At the HISS level, a (0001) film of TiZn3 (about 8 Å thick, with Pt for the outermost Zn) shows an electronic density of states near the Fermi level (within about 0.2 eV) of 0.432 states/eV per atom.

According to PBEsol, Pd4Cu3Al2 (P-3m1) has an electronic density of states near the Fermi level (within about 0.2 eV) of 0.208 states/eV per atom, a Hill shear modulus of 61.69 GPa, an isotropic Young's modulus in the Voigt–Reuss–Hill (VRH) scheme of 165.9 GPa, an elastic stiffness constant C11 of 295.8 GPa, an elastic stiffness constant C12 of 141.6 GPa and an elastic stiffness constant C13 of 103.5 GPa.

At the r2SCAN level, NbSn(001) (Cmcm, orthorhombic) (11.1 Å thick film) shows an electronic density of states near the Fermi level (within about 0.2 eV) of 0.518 states/eV per atom.

According to PBEsol, Zr₂O(110) (Pnnm, orthorhombic) (11.4 Å thick film) has an electronic density of states near the Fermi level (within about 0.2 eV) of 0.728 states/eV per atom.

At the BEEF-vdW level, Mg₃Sc₄Ru(110) (P4/mmm, tetragonal) (6.8 Å thick film) shows an electronic density of states near the Fermi level (within about 0.2 eV) of 1.260 states/eV per atom.

According to HSE12, Pd₅Au(100) (C2/m, monoclinic) (4.5 Å thick film) has an electronic density of states near the Fermi level (within about 0.2 eV) of 0.734 states/eV per atom.

At the HSE06 level, HfNbCoSi₂(010) (C2/m, monoclinic) (5.7 Å thick film) shows an electronic density of states near the Fermi level (within about 0.2 eV) of 0.519 states/eV per atom.

According to MGGAC, the (100) surface of LaIrAl3 (I4mm) (6.4 Å film) has an electronic density of states near the Fermi level (within about 0.2 eV) of 0.650 states/eV per atom.

According to r2SCAN, Ta₂Cr(001) (I4/mmm, tetragonal) (14.5 Å thick film) has an electronic density of states near the Fermi level (within about 0.2 eV) of 0.814 states/eV per atom.

According to TM, a (001)-cut slab of La₅RuTe₄ (~10 Å thick, indexed on the ordered crystal's axes) has an electronic density of states near the Fermi level (within about 0.2 eV) of 0.855 states/eV per atom.

According to PBEsol, CeNbO₄(001) (I4₁/a, tetragonal) (11.2 Å thick film) has an electronic density of states near the Fermi level (within about 0.2 eV) of 1.352 states/eV per atom, a near-EF spin polarization of 98.67 % and a largest atomic spin magnetic moment of 0.937 μ_B.

At the LDA level, a (100)-cut slab of FePd₂Cu (thickness ≈ 8 Å, indexed as {110} in the underlying tetragonal cell, Zn substituted for the outermost Cu) shows an electronic density of states near the Fermi level (within about 0.2 eV) of 0.814 states/eV per atom, a near-EF spin polarization of -67.94 % and a largest atomic spin magnetic moment of 3.209 μ_B.

According to HSE06, a (001)-cut slab of Mg₂Sc₂Zr (roughly 11 angstroms thick, using the ordered phase's crystallographic axes, outermost magnesium atoms replaced by silver) has an electronic density of states near the Fermi level (within about 0.2 eV) of 0.728 states/eV per atom.

According to PBEsol, Ir₃Ni₇(100) (C2/m, monoclinic) (12.6 Å thick film) has an electronic density of states near the Fermi level (within about 0.2 eV) of 1.832 states/eV per atom.

At the HSE06 level, TaMo(110) (Pmmm, orthorhombic) (11.7 Å thick film) shows an electronic density of states near the Fermi level (within about 0.2 eV) of 0.530 states/eV per atom.

At the r2SCAN+D3(BJ) level, Ca₂Cu₃Ga(101̄0) (P6₃/mmc, hexagonal) (4.6 Å thick film) shows an electronic density of states near the Fermi level (within about 0.2 eV) of 0.619 states/eV per atom.